Crystal, Case, Functional, Remark, Result
the fourth transition state in the aqueous cleavage of the Si-Ge bond of Si(GeH3)2(OH)-GeH3 (a cluster model of SiGe) by water, "3 further explicit waters, in pure water, associative path; at this point: H transfer", B3LYP-D4/C-PCM, -, d(Si–Ge) for the bond to the leaving group 4.566 Å; imaginary frequency (absolute value) 748 cm^-1
first-formed intermediate in the aqueous reaction of HF with the SiGe model cluster SiH(GeH3)(SiH3)-GeH3 that cleaves the silicon–germanium bond, "3 further explicit waters, etchant at 1 mol/L, associative path; at this point: adduct", B3LYP-D4/C-PCM, -, d(Si–Ge) for the bond to the leaving group 2.392 Å; interatomic distance between Si and F in the new bond 1.878 Å; bond angle between the newly attached and departing groups 92 deg
first activated complex in the rupture of the Si–Ge linkage of SiH2(GeH3)-GeH3 (cluster representing SiGe) by H2O with the participation of H3PO4 in the aqueous phase, "3 further explicit waters, etchant at 1 mol/L, direct path with no adduct; at this point: Si-O forms and Si-Ge breaks", B3LYP-D4/C-PCM, -, d(Si–Ge) for the bond to the leaving group 3.586 Å; imaginary frequency (absolute value) 103 cm^-1; Si-O distance (forming bond) 1.744 Å; angle between the forming bond and the leaving-group bond 166 deg
second intermediate in the aqueous cleavage of the Si-Ge bond of SiF3-GeH3 (a cluster model of SiGe) by F⁻, "3 further explicit waters, etchant at 1 mol/L, associative path; at this point: adduct", B3LYP-D4/C-PCM, -, d(Si–Ge) for the bond to the leaving group 2.452 Å; interatomic distance between Si and O in the new bond 1.993 Å; bond angle between the newly attached and departing groups 91 deg
the intermediate in the aqueous oxidation of the Si-Ge bond of Si(GeH3)F2-GeH3 (a cluster model of SiGe) by HO2⁻, "3 further explicit waters, etchant at 1 mol/L, multistep oxidation; at this point: adduct", B3LYP-D4/C-PCM, -, d(Si–Ge) for the bond to the leaving group 2.403 Å; interatomic distance between Si and O in the new bond 1.803 Å; bond angle between the newly attached and departing groups 94 deg
intermediate (IM) on the aqueous-phase pathway for Si–Ge bond breaking by NH3 in the SiH2(GeH3)-GeH3 cluster model of SiGe, "3 further explicit waters, etchant at 1 mol/L, direct path with no adduct; at this point: with the bond broken and a new group on the center", B3LYP-D4/C-PCM, -, d(Si–Ge) for the bond to the leaving group 3.450 Å; interatomic distance between Si and N in the new bond 1.920 Å; bond angle between the newly attached and departing groups 163 deg
the transition state in the aqueous oxidation of the Si-Ge bond of Si(GeH3)(OH)2-GeH3 (a cluster model of SiGe) by H2SO5, "3 further explicit waters, etchant at 1 mol/L, its parts already together, one-step oxidation; at this point: Si-O forms, Ge-O forms, Si-Ge breaks, O-O breaks and 2 H transfers", B3LYP-D4/C-PCM, a structure keeps a stray imaginary mode, d(Si–Ge) for the bond to the leaving group 2.480 Å; imaginary frequency (absolute value) 539 cm^-1; Si-O distance (forming bond) 2.065 Å; angle between the forming bond and the leaving-group bond 73 deg
first reaction intermediate formed when the OH⁻ ion cleaves the Si-Ge bond of SiH2F-GeH3 (a model cluster for SiGe) in aqueous solution, "3 further explicit waters, etchant at 1 mol/L, associative path; at this point: adduct", B3LYP-D4/C-PCM, -, d(Si–Ge) for the bond to the leaving group 2.409 Å; interatomic distance between Si and O in the new bond 1.807 Å; bond angle between the newly attached and departing groups 95 deg
first-formed intermediate in the aqueous reaction of HF with the SiGe model cluster Si(GeH3)F2-GeH3 that cleaves the silicon–germanium bond, "3 further explicit waters, etchant at 1 mol/L, associative path; at this point: adduct", B3LYP-D4/C-PCM, -, d(Si–Ge) for the bond to the leaving group 2.400 Å
first transition state for hydrolysis of the Si-Ge bond of the SiGe cluster model Si(OH)3-GeH3 in aqueous solution, "3 further explicit waters, in pure water, associative path; at this point: Si-O forms", B3LYP-D4/C-PCM, -, d(Si–Ge) for the bond to the leaving group 2.384 Å; imaginary frequency (absolute value) 99 cm^-1; Si-O distance (forming bond) 2.270 Å; angle between the forming bond and the leaving-group bond 80 deg
first-formed intermediate in the aqueous reaction of H3PO4 with the SiGe model cluster Si(GeH3)(OH)2-GeH3 that cleaves the silicon–germanium bond, "3 further explicit waters, etchant at 1 mol/L, associative path; at this point: adduct", B3LYP-D4/C-PCM, -, d(Si–Ge) for the bond to the leaving group 2.410 Å
the second intermediate in the aqueous cleavage of the Si-Ge bond of Si(GeH3)2F-GeH3 (a cluster model of SiGe) by HF2⁻, "3 further explicit waters, etchant at 1 mol/L, associative path; at this point: with the bond broken and a new group on the center", B3LYP-D4/C-PCM, -, d(Si–Ge) for the bond to the leaving group 4.197 Å
the first transition state in the aqueous oxidation of the Si-Ge bond of SiH(GeH3)(OH)-GeH3 (a cluster model of SiGe) by HO2⁻, "3 further explicit waters, etchant at 1 mol/L, multistep oxidation; at this point: Si-O forms", B3LYP-D4/C-PCM, -, d(Si–Ge) for the bond to the leaving group 2.396 Å; imaginary frequency (absolute value) 106 cm^-1; Si-O distance (forming bond) 2.396 Å; angle between the forming bond and the leaving-group bond 80 deg
the second intermediate in the aqueous cleavage of the Si-Ge bond of SiH(OH)2-GeH3 (a cluster model of SiGe) by water, "3 further explicit waters, in pure water, associative path; at this point: with the bond broken and a new group on the center", B3LYP-D4/C-PCM, -, d(Si–Ge) for the bond to the leaving group 4.153 Å
third intermediate in the aqueous cleavage of the Si-Ge bond of SiH(GeH3)F-GeH3 (a cluster model of SiGe) by F⁻, "3 further explicit waters, etchant at 1 mol/L, associative path; at this point: with the bond broken and a new group on the center", B3LYP-D4/C-PCM, -, d(Si–Ge) for the bond to the leaving group 5.669 Å; interatomic distance between Si and O in the new bond 1.993 Å; bond angle between the newly attached and departing groups 43 deg
intermediate in the aqueous oxidation of the Si-Ge bond of Si(OSiH3)3-GeH3 (a cluster model of SiGe under its native oxide) by H2O2, "3 further explicit waters, etchant at 1 mol/L, multistep oxidation; at this point: adduct", B3LYP-D4/C-PCM, -, d(Si–Ge) for the bond to the leaving group 2.446 Å